Computed values

crystal & symmetry & case & functional & remark & formation energy relative to the most stable Ta site in the extreme Al-rich limit, where a native defect has zero formation energy [eV] & formation energy relative to the most stable Ta site in the extreme Sc-rich limit, where a native defect has zero formation energy [eV] & formation energy relative to the most stable Ta site, at the midpoint of the chemical potential range [eV] \\
\hline
ScAl3 & Pm-3m, #221 & Ta replacing Al & DFT (r2SCAN) & not checked against measurements & 2.74 & 0.00 & 1.01 \\